the aqueous equilibrium [Ag(C3H2O4)(H2O)2]⁻ ⇌ [Ag(C3H2O4)(OH)]²⁻ + H2O + H⁺, ligand, in any protonation state: malonate / DLPNO-CCSD(T)/CBS//B3LYP-D4 plus ωB97M-V/SMD solvation with no outer waters and a literature proton hydration energy (remark: the same calculation in ωB97M-V/SMD missed its lab check; the method's mean absolute error on like measurements is 4.4 log units) / pKa (25 °C) 11.3
[Ag(CH2N5)(H2O)] = [Ag(CH2N5)(OH)]⁻ + H⁺ in aqueous solution, ligand, in any protonation state: 5-aminotetrazolate / PBE0-D3(BJ)/SMD//B3LYP-D4 with no outer waters and a literature proton hydration energy (remark: the same calculation in ωB97M-V/SMD missed its lab check; the method's mean absolute error on like measurements is 4.1 log units) / pKa (25 °C) 11.8
ionic dissociation of C4H6O5 in liquid H2O yielding C4H5O5⁻ + H⁺, ligand, in any protonation state: L-malate / ωB97M-V/C-PCM//B3LYP-D4 with no outer waters and a literature proton hydration energy (remark: the same calculation in ωB97M-V/SMD missed its lab check) / pKa (25 °C) 4.6
aqueous acid–base equilibrium [Mg(C6H4O2)(H2O)4] ⇌ [Mg(C6H4O2)(OH)(H2O)2]⁻ + H⁺ + H2O, ligand, in any protonation state: catecholate / LC-ωPBE-D3(BJ)/SMD//B3LYP-D4 with no outer waters and a literature proton hydration energy (remark: the same calculation in ωB97M-V/SMD missed its lab check; the method's mean absolute error on like measurements is 4.1 log units) / pKa (25 °C) 15.5
[Ce(C2H6O7P2)(H2O)7]²⁺ = [Ce(C2H6O7P2)(OH)(H2O)5]⁺ + H2O + H⁺ (aqueous), ligand, in any protonation state: 1-hydroxyethane-1,1-diphosphonate / LC-ωPBE-D3(BJ)/SMD//B3LYP-D4 with no outer waters and a literature proton hydration energy (remark: the same calculation in ωB97M-V/SMD missed its lab check; the method's mean absolute error on like measurements is 4.1 log units) / pKa (25 °C) -4.0
loss of H⁺ from [ScF2(H2O)4]⁺ to give [ScF2(OH)(H2O)3] in water / r2SCAN-D4/SMD//B3LYP-D4 with no outer waters and a literature proton hydration energy (remark: the same calculation in ωB97M-V/SMD missed its lab check; the method's mean absolute error on like measurements is 4.0 log units) / pKa (25 °C) 5.5
reaction [Ta(C2O4)(OH)4]⁻(aq) ⇌ [TaO(C2O4)(OH)3]²⁻(aq) + H⁺(aq), ligand, in any protonation state: oxalate / ωB97M-V/SMD//B3LYP-D4 with no outer waters and a literature proton hydration energy (remark: this method missed its lab check; the method's mean absolute error on like measurements is 4.1 log units) / pKa (25 °C) 5.9 / ΔrG° at 25 °C 33.8 kJ/mol
loss of H⁺ from [Mg(C2H7O7P2)(H2O)4]⁺ to give [Mg(C2H6O7P2)(H2O)4] in water, ligand, in any protonation state: 1-hydroxyethane-1,1-diphosphonate / LC-ωPBE-D3(BJ)/SMD//B3LYP-D4 with no outer waters and a literature proton hydration energy (remark: the same calculation in ωB97M-V/SMD missed its lab check; the method's mean absolute error on like measurements is 4.1 log units) / pKa (25 °C) 0.8